{"compound": "cation-codoped polar orthorhombic ZrO2 containing Sr (6.25% of cation sites) and W (6.25% of cation sites)", "system": "cell and ions relaxed to zero stress, single Zr28Sr2W2O64 SQS cell, single-domain state, 1 along the long axis, 3 along P measured from the fluorite phase", "method": "GGA-PBEsol", "remark": "not checked against measurements; uncertain, as one strain is very soft", "33 component of the piezoelectric strain tensor d [pm/V]": -3.4, "31 component of the piezoelectric strain tensor d [pm/V]": -4.6, "32 component of the piezoelectric strain tensor d [pm/V]": -2.5, "15 component of the piezoelectric strain tensor d [pm/V]": -3.8, "24 component of the piezoelectric strain tensor d [pm/V]": 11.3}